DFT results

hafnon (hafnium silicate), silicon-on-hafnium antisite (Si(Hf)), spin state with total moment 2 μB for defect charge +2 and 1 μB for defect charge +1 by r2SCAN (remark: the same atoms are lower as another defect; one charge would lose its carrier to a band) -> mass-weighted displacement ΔQ between the charge states (+2/+1) 1.93 amu^½ Å, largest displacement of an atom between the charge states (+2/+1) 0.12 Å
interstitial H near SiO2-covered polar faces of GaN, Ga-face (0001) GaN/amorphous SiO2 interface 1, 1.8 Å on the a-SiO2 side, bonded to 1 O in charge state +1, to 1 Si in charge state -1 by HSE06 (remark: one site in one model; includes a wider rearrangement of the stack; its depth differs with its charge; this method missed its lab check; includes rebonding) -> mass-weighted displacement ΔQ between the charge states (+1/-1) 15.7 amu^½ Å
Al2SiO5/GaN(0001) interface with a nearby nitrogen vacancy, 6.1 Å into GaN from interface 2, N-face GaN (000-1) / Al2SiO5, 4-fold Ga coordination by HSE06 (remark: one site in one model; not converged with the cell's size; an unsure charge correction; this method missed its lab check; includes rebonding) -> mass-weighted displacement ΔQ between the charge states (+3/+1) 12.4 amu^½ Å
zircon-type ZrSiO4, fluorine atom occupying an oxygen lattice site (F(O)), μ_tot(q = 0) = 1 μB, μ_tot(q = -1) = 0 μB, q = 0 in a metastable atomic configuration by DD-r2SCAN (remark: one charge is never the lowest (negative U)) -> mass-weighted displacement ΔQ between the charge states (0/-1) 2.26 amu^½ Å, largest displacement of an atom between the charge states (0/-1) 0.19 Å
beta-silicon nitride [P63/m], pair made of a carbon atom occupying a silicon lattice site and a titanium atom occupying a silicon lattice site (C(Si)–Ti(Si)), μ_tot(q = -1) = 1 μB, μ_tot(q = -2) = 0 μB, q = -1 in a metastable atomic configuration by DD-r2SCAN (remark: the spin is unsure) -> mass-weighted displacement ΔQ between the charge states (-1/-2) 1.95 amu^½ Å, largest displacement of an atom between the charge states (-1/-2) 0.31 Å
monoclinic ZrO2 [P21/c], As on O's site, on the O site with 3 Zr neighbours at a mean 2.09 Å, net spin 1 μB at charge +2 and 0 μB at charge +1 by HSE06 (remark: it has rearranged away from the named sites; one charge is never the lowest (negative U)) -> mass-weighted displacement ΔQ between the charge states (+2/+1) 3.97 amu^½ Å, largest displacement of an atom between the charge states (+2/+1) 0.34 Å
α-quartz silica, pair made of a boron atom occupying a silicon lattice site and a germanium atom occupying a silicon lattice site (B(Si)–Ge(Si)), spin state with total moment 1 μB for defect charge 0 and 0 μB for defect charge -1 by HISS -> mass-weighted displacement ΔQ between the charge states (0/-1) 4.48 amu^½ Å, largest displacement of an atom between the charge states (0/-1) 0.60 Å
4H-silicon carbide, pair made of a carbon-on-silicon antisite and a silicon-site vacancy (C(Si)–V(Si)), one Si(h) and one Si(k) site, total magnetic moment 2 μB in charge state 0 and 3 μB in charge state -1, metastable configuration for charge 0 by HSE06 (remark: may be a broken-symmetry spin state; the spin is unsure) -> mass-weighted displacement ΔQ between the charge states (0/-1) 0.65 amu^½ Å, largest displacement of an atom between the charge states (0/-1) 0.07 Å